Calculated properties

When Ta on Hf's site in monoclinic HfO2 [P21/c] (charge 0, spin 1/2, about C1 symmetry, nucleus: O with 2 Hf at 2.04 to 2.14 Å and 1 Ta at 2.05 Å, 2.05 Å from the atom with the most spin) is calculated with DD-PBE0 on HSE06 geometries, the ¹⁷O isotropic hyperfine coupling constant is 3.69 MHz, the anisotropic part b of the ¹⁷O hyperfine interaction (A∥ = a_iso + 2b) is -3.28 MHz and the Voronoi spin population of the atom is 0.035 electrons.